First-principles data

MgFeSiO4 olivine, calculated at 600 K by r2SCAN+U → lattice thermal conductivity κL of an individual 100 nm crystallite along the a axis 2.0 W/(m K), single-grain lattice thermal conductivity κl (b axis, 100 nm grain) 3.3 W/(m K), intragranular κ_lat along the c axis (grain size 100 nm) 3.4 W/(m K)
kappa-Ga2O3 (Pna21), at 300 K by r²SCAN → lattice thermal conductivity κL of an individual 100 nm crystallite along the a axis 2.9 W/(m K), single-grain lattice thermal conductivity κl (b axis, 100 nm grain) 2.4 W/(m K), intragranular κ_lat along the c axis (grain size 100 nm) 1.9 W/(m K)
Gd2Si2O7 (P21/c), at 300 K by r²SCAN → lattice thermal conductivity κL of an individual 100 nm crystallite along the a axis 3.0 W/(m K), single-grain lattice thermal conductivity κl (b axis, 100 nm grain) 2.9 W/(m K), intragranular κ_lat along the c axis (grain size 100 nm) 3.2 W/(m K)
Tl2HfSe3 (No. 11), calculated at 300 K by r2SCAN+rVV10 → lattice thermal conductivity κL of an individual 100 nm crystallite along the a axis 0.43 W/(m K), single-grain lattice thermal conductivity κl (b axis, 100 nm grain) 0.96 W/(m K), intragranular κ_lat along the c axis (grain size 100 nm) 0.37 W/(m K)